Computed values

- clean Cu(110), surface Cu atom (bonded to H and 7 Cu; level with the adsorbate-free surface's top heavy atom; one of 2 alike) beside the adsorbed product of the step N2H4 → NHNH2* + H* (N2H4 dissociates at a bond to H), at a coverage of 0.93/nm²: r2SCAN ΔSCF on r2SCAN+rVV10 geometries (remark: the product may have lower forms) Cu 2p3/2 core-level binding energy relative to E_F (calibrated against one experimental peak) 932.60 eV, XPS chemical shift of Cu 2p3/2 from the substrate component -0.20 eV, Cu 2p3/2 initial-state shift vs. the substrate line -0.39 eV, final-state contribution to the Cu 2p3/2 core-level shift relative to the substrate peak 0.19 eV